Simulation summary

When N in place of O at the 180° domain wall on (010) in polar orthorhombic (Pca21) HfO2 (with the tetragonal pattern kept and the polar layers in register, at -2% biaxial strain across the polar axis, charge -1, defect at (0.25, 0.75, 0.25) of the non-polar parent's cell, 3-fold O site, one defect per 52 Å² of wall, wall moving with oxygen staying in its cation tetrahedron) is calculated with PBEsol on r2SCAN+rVV10 geometries (remark: not checked against measurements; the wall slides freely from some places; uncorrected for its images' field, which can attract the wall), the highest overall climb for the wall to pass the defect (easier direction) is 0.523 eV and the highest overall climb for the wall to pass the defect (harder direction) is 0.523 eV. When Gd substituting for Zr at the 180° domain wall on (100) in ferroelectric orthorhombic (Pca2_1) ZrO$_{2}$ (tetragonal order retained and polar layers in registry across the DW, defect charge -1, site (0, 0, 0) of the nonpolar reference cell, 1 defect/51 Å² of DW, DW propagation by intra-tetrahedral O displacement) is calculated with r2SCAN on r2SCAN+rVV10 geometries (remark: not checked against measurements; the fixed cell favours places midway through a step; depends on the cell's width; uncorrected for its images' field, which can attract the wall), the highest overall climb for the wall to pass the defect (easier direction) is 0.268 eV and the highest overall climb for the wall to pass the defect (harder direction) is 0.272 eV. We ran HSE06 on r2SCAN+rVV10 geometries on an Mg_Al–O_N complex at the 180° domain wall lying in the (10-10) plane of wurtzite AlN (zigzag IDB*, defect charge 0 e, positions (0.333, 0.667, 0) and (-0.333, 0.333, 0) in fractions of the non-polar parent unit cell, 1 defect/185 Å² of domain wall, wall constrained to stay flat while moving) (remark: not checked against measurements) and found that its highest overall climb for the wall to pass the defect (easier direction) is 6.168 eV, its highest overall climb for the wall to pass the defect (harder direction) is 6.168 eV and its barrier for the same area of wall without the defect is 5.947 eV. We ran PBEsol on r2SCAN+rVV10 geometries on Al in place of Hf at the 180° domain wall on (010) in polar orthorhombic (Pca21) Hf0.5Zr0.5O2 (with the tetragonal pattern kept and the polar layers in register, cations ordered in planes that alternate along c, at -1% biaxial strain across the polar axis, charge -1, defect at (0, 0, 0) of the non-polar parent's cell, one defect per 53 Å² of wall, wall moving with oxygen staying in its cation tetrahedron) (remark: not checked against measurements; the wall slides freely from some places; uncorrected for its images' field, which can attract the wall) and found that its highest overall climb for the wall to pass the defect (easier direction) is 0.433 eV and its highest overall climb for the wall to pass the defect (harder direction) is 0.434 eV. When the W-on-Ti substitution at the (101) wall between head-to-tail 90° domains in tetragonal PbTiO$_{3}$ (q = +2, defect at (x, y, z) = (0.5, 0.5, 0.5) in the nonpolar parent cell, 1 defect/89 Å² of DW) is calculated with r2SCAN+rVV10 (remark: not checked against measurements; the periodic cell distorts the wall's potential step; uncorrected for its images' field, which can attract the wall; a lower bound), the highest overall climb for the wall to pass the defect (easier direction) is 0.161 eV and the highest overall climb for the wall to pass the defect (harder direction) is 0.265 eV.